Within HSE, Zr7W16SbO64 (R3) is found to have a calculated bandgap of 3.25 eV.
Bi2Sc3SbO12 (P-1) was studied in HSE, where its calculated bandgap equals 2.55 eV.
Within r²SCAN+rVV10, TlCu2GeTe4 (I-42m) is found to have a calculated bandgap of 0.00 eV.
Within r²SCAN, TlCa2Mo2ReO12 (C2/c) is found to have a calculated bandgap of 2.82 eV.
HfS2 (P-3m1) was studied in HSE, where its calculated bandgap equals 2.07 eV. In the lab, it shows a band gap of 1.96 eV (indirect).
Within HSE, Gd2VO2Se2 (R-3m) is found to have a calculated bandgap of 2.68 eV.
AgCd26Se26At (F-43m) was studied in HSEsol, where its calculated bandgap equals 1.15 eV.
Within HSE, Tb3ScS6 (Ia-3) (remark: 4f levels left out) is found to have a calculated bandgap of 2.95 eV.
Li2HgSiC2 (I-42d) was studied in DD-r²SCANH with spin-orbit coupling, where its calculated bandgap equals 1.99 eV.
chalcopyrite BeSiN2 (I-42d) was studied in GW (G₀W₀@r²SCAN), where its calculated bandgap equals 5.72 eV.
Within r²SCAN, TlBi4In7S18 (Pm) is found to have a calculated bandgap of 1.63 eV.
Within DD-RSH-CAM with spin-orbit coupling, ZnBeO2 (I-42d) is found to have a calculated bandgap of 6.31 eV.